## I5In4Tl (R-3m)
WC results
bulk modulus: 22 GPa

## dihafnium sulfide (Hf2S) (P63/mmc)
AM05 results
remark: doubtful
density of states within about 0.2 eV of the Fermi level: 0.467 states/eV per atom

## MnMo7 (P4/mmm), -0.8% (100) biaxial strain
PBEsol results
net moment: 0.16 μB/atom

## IrTa (Pnma)
PET-OMat-S (machine-learned potential) results
bulk modulus: 246 GPa